## β-Si₃N₄(0001) with 6.0 × 10¹⁴ NH₂/cm² and 6.0 × 10¹⁴ NH/cm², etch step (*N)2(*NH)Zr(NH2) + HF(g) → (*N)2(*NH)ZrF + NH3(g) (HF replacing NH2; Zr in place of the reacting Si atom; the site also has a dative bond to *NH), cell area 1.50 nm²
transition-state theory on r2SCAN+rVV10 results
remark: this method missed its lab check on barriers; a barrierless path may exist; a higher saddle may lie on the way; the products lie above the transition state; the saddle covers only a later part of the step; the saddle may be that of another motion
log10 of the rate constant of crossing the barrier in s⁻¹ (from the start of the path, 25 °C): 8.1
log10 of the rate constant of crossing the barrier in s⁻¹ (from the start of the path, 250 °C): 10.1
log10 of the rate constant of crossing the barrier in s⁻¹ (from the start of the path, 600 °C): 11.2

## clean (001) surface of silicon with 2×1 periodicity, reaction GeH3C4H9(g) → GeH2C4H9* + H* (dissociative adsorption) at the two atoms of one dimer (bare Si and bare Si), 2.36 nm² supercell
transition-state theory on r2SCAN+rVV10 results
remark: this method missed its lab check on barriers
log10 of the rate constant of crossing the barrier in s⁻¹ (from the adsorbed state, 400 °C): 10.0
log10 of the rate constant of crossing the barrier in s⁻¹ (from the adsorbed state, 600 °C): 10.5
log10 of the rate constant of crossing the barrier in s⁻¹ (from the adsorbed state, 800 °C): 10.8
log10 of the rate constant of crossing the barrier in s⁻¹ (from the adsorbed state, 1000 °C): 11.0

## unrelaxed (coherent) Si₀.₅Ge₀.₅(001)-(2×1) layer with the in-plane lattice of Si, −2.0% strain, H-terminated surface, reaction SiCl2(g) + H* → SiHCl2* (insertion in a surface bond) at a surface Si atom, 2.36 nm² supercell
transition-state theory on HSE06-D3(BJ)//r2SCAN+rVV10 results
remark: not checked against measurements; one random arrangement of the alloy
log10 of the rate constant of crossing the barrier in s⁻¹ (from the adsorbed state, 800 °C): 8.6
log10 of the rate constant of crossing the barrier in s⁻¹ (from the adsorbed state, 1000 °C): 9.2

## α-cristobalite SiO2(101) with 4.9 single silanols per nm², reaction O-Hf(NEtMe)3* + HCOOH → O-Hf(NEtMe)2(O2CH)* + HNEtMe (co-reactant's ligand exchange; following O-H* + Hf(NEtMe)4 → O-Hf(NEtMe)3* + HNEtMe; the grafted Hf is bonded to one O and one OH of the surface), 1.63 nm² cell
transition-state theory on HSE06-D3(BJ)//r2SCAN+rVV10 results
remark: r2SCAN+rVV10 missed its lab check on barriers; a higher saddle may lie on the way; a lower path may exist; the saddle may be that of another motion
log10 of the rate constant of crossing the barrier in s⁻¹ (from the adsorbed state, 300 °C): 7.8
log10 of the rate constant of crossing the barrier in s⁻¹ (from the adsorbed state, 400 °C): 8.5

## H-terminated Ge(110) except at the reaction site, reaction SiH2CH3* → SiH* + CH4(g) (elimination from an adsorbed fragment; the group's CH3 leaves with one of its own H atoms) at two bonded surface atoms (Ge-SiH2CH3 and Ge-H), 1.36 nm² supercell
transition-state theory on ωB97M-V//r2SCAN+rVV10 with a CCSD(T) cluster correction results
remark: not checked against measurements
log10 of the rate constant of crossing the barrier in s⁻¹ (from the start of the path, 300 °C): -11.9
log10 of the rate constant of crossing the barrier in s⁻¹ (from the start of the path, 400 °C): -8.1
log10 of the rate constant of crossing the barrier in s⁻¹ (from the start of the path, 500 °C): -5.3

## NiAl(110) with 6.5 chlorine atoms per square nanometre on the terrace, etch step *AlCl + *Cl → AlCl2(g) (the Al is an adatom, and takes Cl from the terrace), 0.92 nm² supercell
transition-state theory on r2SCAN+rVV10 results
remark: not checked against measurements; the products lie above the transition state
log10 of the rate constant of crossing the barrier in s⁻¹ (25 °C): 10.7
log10 of the rate constant of crossing the barrier in s⁻¹ (250 °C): 11.5
log10 of the rate constant of crossing the barrier in s⁻¹ (600 °C): 11.9

## Si(001)-2×1 surface with a single subsurface C atom beneath the reactive site, otherwise clean, reaction BH2* → BH* + H* (decomposition of an adsorbed fragment; the group's H moves to a surface Si atom that is three or more bonds from its site, and its B atom bonds to a surface Si atom that is two bonds from its site) at the two atoms of one dimer (Si-BH2 and Si-H), 2.36 nm² supercell
transition-state theory on rev-vdW-DF2//r2SCAN+rVV10 results
remark: r2SCAN+rVV10 missed its lab check on barriers; the surface rearranged as it relaxed
log10 of the rate constant of crossing the barrier in s⁻¹ (400 °C): 6.6
log10 of the rate constant of crossing the barrier in s⁻¹ (600 °C): 8.0
log10 of the rate constant of crossing the barrier in s⁻¹ (800 °C): 8.9
log10 of the rate constant of crossing the barrier in s⁻¹ (1000 °C): 9.5